* Fe1 La2 Li1 O6 in R$\bar{3}$, #148, P-for-Li substitution, substitution level 1/4: r²SCAN (remark: not the ground state; doubtful: the run may have ended in a false, metastable or unconverged electronic or spin state) energy of substitution -2.4 eV
* (100) Co1 Ir3 surface in Imm2, #44, 4.0-Å-thick slab: GGA-PBEsol average nearest-neighbor distance 2.450 Å, slab thickness d between the centres of the outermost atoms 2.507 Å, minimum interatomic distance 2.274 Å
* Ga1 Pd1 Rh1 in I4mm, #107, Au-for-Pd substitution, substitution level 1/9: r2SCAN+rVV10 energy of substitution 0.5 eV
* (110) Ag1 Zn2 Zr1 surface in Fm$\bar{3}$m, #225, 9.0-Å-thick slab: r²SCAN average nearest-neighbor distance 2.732 Å, slab thickness d between the centres of the outermost atoms 7.605 Å, minimum interatomic distance 2.633 Å
* (110) ordered PbS$_{0.6}$Se$_{0.4}$ surface in I4/mmm, #139, 9.0-Å-thick slab: r²SCAN electron affinity χ 3.4 eV
* chalcopyrite CuAlS2 in I-42d, Sn substituting for Cu, 1 in 10: optPBE-vdW (remark: doubtful: the moment doesn't fit the electron count, so bands are partly filled on this k-mesh) net spin magnetisation per cell 0.848 μB, largest atomic spin magnetic moment 0.180 μB
* Zn$_{2}$SiO$_{4}$ (zinc silicate) in I$\bar{4}$2d, #122, Zr-for-Zn substitution, substitution level 1/8: r²SCAN energy of substitution -1.2 eV
* Ge1 O8 Si2 Sn1 in P2, #3, neutral O vacancy (site 1 of 4), supercell size: 24 atoms: HSE average outward breathing displacement of the defect's nearest neighbours -0.051 Å, maximum host-atom displacement 0.363 Å
* Ga1 H6 K2 Na1 in Fm$\bar{3}$m, #225: r²SCAN E$_{f}$ -0.2 eV atom⁻¹
* (111) CmPd$_{3}$ surface in Pm$\bar{3}$m, #221, 4.7-Å-thick slab: DFT-LDA (remark: not the ground state) computed energy gap 0.0 eV
* AgZnPO4 in I-4: HSE E$_{f}$ -1.8 eV atom⁻¹
* As1 B4 P1 Sb2 in R3m, #160: r²SCAN average electron effective mass 0.31 mₑ
* Hf2 Se4 Te2 Ti1 in C2/m, #12, free-standing 2D crystal, 1 monolayer: rev-vdW-DF2 (remark: doubtful: it includes the strain energy of another functional's geometry) E$_{f}$ -1.0 eV atom⁻¹
* C4 Mo1 Ti2 Zr1 in R3m, #160: BEEF-vdW DOS near E$_{F}$ (about ±0.2 eV) 0.290 states/eV per atom
* Cs2 Pt3 Te4 in Fmmm, #69: PET-OMAD-S+D3(BJ) (machine-learned potential) (remark: doubtful: it relaxed to a cell whose proportions differ from the given one's by over 8%) V/N 30 A^3/atom
* (11$\bar{2}$0) ordered In$_{0.75}$Al$_{0.25}$Sb surface in P3m1, #156, 11.3-Å-thick slab: HSE electron affinity χ 3.7 eV
* As1 Mg2 Sb1 Se6 in R3, #146: PBEsol+D3 formation energy referenced to the R$\bar{3}$ phases of MgSbSe$_{3}$ and MgAsSe$_{3}$ 3.128 meV atom⁻¹
* Bi2 Pb1 Se1 Te3 in Pm, #6: Hartree-Fock (remark: doubtful: it includes the strain energy of another functional's geometry) formation energy referenced to the R$\bar{3}$m phases of PbBi$_{2}$Te$_{4}$ and PbBi$_{2}$Se$_{4}$ 12.32 meV atom⁻¹
* Fe1 Mn1 Ta2 in P4/mmm, #123: MACE-MPA-0 (machine-learned potential) bulk modulus 242 GPa
* ordered LaSe$_{0.75}$S$_{1.25}$ in P1, #1: GGA-PBEsol E$_{f}$ -1.9 eV atom⁻¹
* Sc$_{2}$S$_{3}$ (scandium(III) sulfide) in C2/c, #15, (010) slab, 10.8-Å-thick slab: GGA-PBEsol computed direct band gap 1.533 eV [measured: bulk Sc2S3 (Fddd): band gap 2.8 eV]
* (111) Al2 O1 Sc6 surface in Fm$\bar{3}$m, #225, 5.1-Å-thick slab: r²SCAN average nearest-neighbor distance 2.389 Å, slab thickness d between the centres of the outermost atoms 2.665 Å, minimum interatomic distance 2.208 Å
* S2 Se4 Sn2 Ti1 in C2/m, #12, free-standing 2D crystal, 1 monolayer: DFT-LDA WF 5.9 eV
* (100) Ge1 Hg1 K2 Se4 surface in I$\bar{4}$2m, #121, 4.0-Å-thick slab: r²SCAN VBM depth below vacuum 5.5 eV
* La1 Si4 Sr1 in I$\bar{4}$m2, #119, neutral native Sr interstitial, 30 atoms per supercell, pure elements as reference: r2SCAN+SOC (remark: doubtful: it includes the strain energy of another functional's geometry) formation energy 4.9 eV
* Hf2PtSe3Te3, neutral Hf vacancy (next to 3 Se and 3 Te) in a sheet, 27-atom cell: r²SCAN thickness t measured between outermost atomic centres 3.454 Å, average outward breathing displacement of the defect's nearest neighbours -0.052 Å, maximum host-atom displacement 0.618 Å
* Co1 Ga2 Mg1 in P2$_{1}$/c, #14: GGA-PBEsol (remark: without LO-TO splitting) ω$_{max}$(Γ) 295 cm-1
* ζ-Cu$_{10}$Sn$_{3}$ in P6$_{3}$/m, #176: r2SCAN+rVV10 E$_{f}$ 0.0 eV atom⁻¹
* ZrTiO4 in Pmc21: r²SCAN (remark: doubtful: the cell and its end members may not have kept one structure) formation energy referenced to the Pnma phases of TiO$_{2}$ and ZrO$_{2}$ 38.99 meV atom⁻¹
* Mn2CoAl in F-43m, Cd substituting for Al, 1 in 8: r2SCAN+rVV10 (remark: doubtful: the run may have ended in a false, metastable or unconverged electronic or spin state) energy of substitution 1.8 eV
* (100) Ag1 Tb1 Te2 surface in P$\bar{4}$2$_{1}$m, #113, 3.5-Å-thick slab: GGA-PBEsol (remark: not the ground state) largest atomic spin magnetic moment 5.692 μB
* Cd2 O3 Zn1 in Imm2, #44: MACE-MPA-0 (machine-learned potential) E$_{f}$ -1.3 eV atom⁻¹